MoBaAsO6 (P312); PBEsol+U; average volume per atom: 14.5 Å^3/atom
InIrTiMg (F-43m); DFT-PBEsol; lowest zone-center optical phonon frequency (negative if imaginary): 141.7 cm^-1; double refraction (ne − no): 0.000